We ran HSE06 on a complex of a hydrogen interstitial defect and a substitutional barium impurity at the hafnium site in baddeleyite-type hafnium(IV) oxide (charge 0, spin 1/2, about C1 symmetry, nucleus: O with 3 Hf at 2.00 to 2.88 Å, 1 O at 2.04 Å and 1 Ba at 2.44 Å, 2.04 Å from the atom with the most spin) (remark: this charge is never the stable one) and found that its l = 1 component of the spin population in the atom's PAW sphere is 0.374 electrons.
When a complex of a substitutional magnesium impurity at the aluminum site and a substitutional magnesium impurity at the aluminum site in theta-aluminum(III) oxide (charge +1, spin 3/2, on the Al site with 4 O at a mean 1.77 Å and the Al site with 6 O at a mean 1.93 Å, about C1 symmetry, nucleus: O with 3 Al at 1.78 to 1.96 Å, 4.84 Å from the atom with the most spin) is calculated with HSE06, the l = 1 component of the spin population in the atom's PAW sphere is 0.208 electrons.